DFT results

compound & symmetry & system & method & remark & result \\
\hline
Fe8Rh3Pt2Ni3 & Amm2 & - & DFT (r2SCAN) & doubtful: it relaxed to a cell whose proportions differ from the given one's by over 8% & V/N 12.8 A^3/atom \\
Ga3Al2As5 & I-4m2 & -1% biaxial strain in the (001) plane & DFT (r2SCAN) & - & energy relative to the unstrained structure 1.858 meV per atom; mean in-plane stress σ∥ (positive = tensile) -1.273 GPa \\
Li2GeF6 & R3 & - & DFT (PBEsol) & - & ρ_calc 3.410 g/cc; average nearest-neighbor distance 1.854 Å; unit-cell parameter a 4.992 Å; cell length c 13.57 Å; mean bond length between the Ge site and its 6 nearest neighbours 1.819 Å \\
Ga4AlAsSb4 & Imm2 & - & hybrid DFT (HSE06) & - & computed energy gap 0.92 eV \\
AgVF6 & R-3 & - & DFT (PBEsol) & - & bulk elastic modulus 13 GPa \\
Cr3Mn & Cmcm & - & DFT (r2SCAN) & - & mean density of states in a window of roughly ±0.2 eV centred on EF 1.085 states/eV per atom \\
Ag4SiGeS6 & P1 & - & hybrid DFT (HSE06) & - & conduction-band effective mass 0.23 m0 \\
Nb2MoO8 & Cmm2 & fixed V2MoO8 cell & B3LYP & - & computed minimum vertical band gap 3.526 eV \\
In3Ga5Sb5As3 & Pmm2 & (100) plane strained biaxially by +1.5% & DFT (r2SCAN) & - & unit-cell parameter a 4.287 Å; lattice constant b 4.401 Å; cell length c 24.92 Å; ρ_calc 5.392 g/cc; average nearest-neighbor distance 2.638 Å; shortest Ga–neighbor distance in the first coordination shell 2.542 Å \\
B2 PdAl & Pm-3m & - & LAK & - & mean density of states in a window of roughly ±0.2 eV centred on EF 0.309 states/eV per atom; mean Fermi speed 10.84 10⁵ m/s \\
Y4AuCd & P4/mmm & - & DFT (PBEsol) & - & wavenumber of the lowest-lying optical phonon at the Brillouin zone centre (negative if imaginary) 52.47 cm-1 \\
TaHf2Cr4Mo & Pmmm & fixed TaNb2Cr4Mo cell & DFT (r2SCAN) & - & average nearest-neighbor distance 2.625 Å; mean bond length between the Hf site and its 8 nearest neighbours 2.656 Å \\
TiFe2Al & P4/mmm & - & DFT (PBEsol) & without LO-TO splitting & ω_max(Γ) 365 cm-1 \\
Mo2FeGaN & P4/mmm & - & DFT (LDA) & doubtful: it includes the strain energy of another functional's geometry & ΔHf -0.38 eV per atom \\
MnNiZn6 & I4/mmm & under 12 GPa pressure & MGGAC & - & mean density of states in a window of roughly ±0.4 eV centred on EF 0.304 states/eV per atom; largest local spin magnetic moment μ_spin 3.252 μ_B \\
CsTlSe & P4/nmm & - & rMS-RPBEl & - & ΔHf -0.69 eV per atom \\